{"compound": "amorphous WO3 network", "system": "one N2 molecule, diffusion bottleneck in a single cell, its center 2.89 Å from the closest atom of the guest-free glass, closest contact d(N–O) = 3.00 Å", "method": "PBE0-D3(BJ) on r²SCAN+rVV10 geometries", "remark": "not checked against measurements; a learned potential made the glass; its cells are open ones, with large voids; what the saddle joins is unconfirmed; a lower path may be missing; counted from a lower form of the glass; the top is approximate, as no saddle converged", "diffusion activation energy ED (maximum along the most favourable pathway through the glass, measured from the most stable site) [eV]": 0.02}
{"compound": "amorphous TiSi2O6 network", "system": "one CO molecule", "method": "r²SCAN+rVV10", "remark": "not checked against measurements; a learned potential made the glass; in some cells counted from a lower form of the glass", "migration barrier from the lowest-energy site to the highest saddle point on the most favorable path through the glass, median across 5 simulation cells [eV]": 1.29, "E_top − E_site for diffusion, ZPE included (highest point of the easiest path through the glass above the lowest-energy site, 5-cell median) [eV]": 1.32}
{"compound": "hydrogenated amorphous silicon carbonitride (a-SiCN:H, 21 at.% H, Si46N32C26H28 cell)", "system": "one NH3 molecule, at one cell's bottleneck, in a ring of 10 Si, 6 C and 4 N atoms, centred 1.79 Å from the nearest atom of the undisturbed glass, closest contact H to N 1.85 Å", "method": "r²SCAN on r²SCAN+rVV10 geometries", "remark": "not checked against measurements; the glass is a bond-switching model; for the intact gas, which may also react with the glass; counted from a lower form of the glass", "diffusion activation energy ED (maximum along the most favourable pathway through the glass, measured from the most stable site) [eV]": 2.22}